Simulation summary

[r²SCAN+rVV10] bare (111)-oriented copper surface, Cl atom (bonded to 3 Cu of the surface; one of 3 alike) of reacted SbCl3 (split into Sb (on Cu) and 3 × Cl (on Cu)), at a coverage of 1.14/nm² (remark: other products may be lower): minimum adsorbate–substrate bond length d(Cl–Cu) = 2.33 angstrom, Cl-Cu bond length to surface (max) = 2.40 angstrom, height h above the top non-H atom of the adsorbate-free slab = 1.9 angstrom